SiH4 on O-precovered Ru(10-15) (8.9 O/nm²), periodic surface cell of 1.35 square nanometres by rev-vdW-DF2 (remark: this method missed its lab check on clean surfaces; the layer rearranges into a higher form than its reference, and a lower one may exist; it may split as it lands; the search may have missed a lower arrangement of the layer) -> adsorption energy (negative if bound) -1.26 eV
SiH4 adsorbed on Mo(321) precovered with 3.0 (CH3)3CN per nm², 1.67 nm² cell by r2SCAN+rVV10//rev-vdW-DF2 (remark: the same calculation in rev-vdW-DF2 missed its lab check on clean surfaces; the layer rearranges into a higher form than its reference, and a lower one may exist; an adsorbed state may be short-lived; it may split as it lands; the layer has a lower arrangement that the search missed; the search may have missed a lower arrangement of the layer) -> adsorption energy (negative if bound) -1.32 eV